YAg2Al2 (I4/mmm) / r²SCAN / volume: 20.0 Å³/atom